DFT results

Mo2VSe5Te (Cm, No. 8), two-dimensional (2D) nanosheet, 2 layers thick by DFT (r2SCAN) => total magnetic moment per atom 0.1 μB per atom
ordered Zr0.5Ti0.5SeS (P2/m, No. 10) by r²SCAN+D3(BJ) => average bond length from S to its 3 closest atoms 2.488 angstrom
CdZn2O3 (Cc), (010) surface, 15.1 Å film by hybrid DFT (HSE06) => VBM depth below vacuum 6.4 eV
Ga4Al2N5P (Cm, No. 8), neutral v(N) center (site 4 of 5), 36-atom supercell, referenced to the pure elements by DFT (LDA) (remark: doubtful: it includes the strain energy of another functional's geometry) => defect formation enthalpy ΔH_f 4.8 eV